{"formula": "BaCdCl4", "sg": "P4/nbm", "xc": "r2SCAN+rVV10 shifted to the HSE06 gap", "static refractive index n(0)": 1.75, "ε_inf": 3.07, "refractive index at 589 nm": 1.78, "birefringence in the long-wavelength limit": 0.017, "Δn at 589 nm": 0.019, "V-number": 40}